Simulation summary

## Cr4TaSc [F-43m], neutral vacant Sc site (Va_Sc), periodic cell with 24 atoms
DFT-r2SCAN results
average outward relaxation of the first-neighbor shell around the defect: -0.033 angstrom
maximum displacement of a host atom from its unrelaxed position: 0.039 angstrom

## Pb2RuCaO6 [P2_1/c], neutral vacant Pb site (Va_Pb), periodic cell with 40 atoms
DFT-PBEsol results
average outward relaxation of the first-neighbor shell around the defect: 0.181 angstrom
maximum displacement of a host atom from its unrelaxed position: 0.272 angstrom

## Ti2AgAl3 [R-3m], neutral Al vacancy, 24-atom cell
DFT-PBEsol results
average outward relaxation of the first-neighbor shell around the defect: -0.191 angstrom
maximum displacement of a host atom from its unrelaxed position: 0.248 angstrom

## Sc4SiSe3 [I4/mmm], neutral Si vacancy, 32-atom cell
DFT-r2SCAN results
average outward relaxation of the first-neighbor shell around the defect: 0.147 angstrom
maximum displacement of a host atom from its unrelaxed position: 0.203 angstrom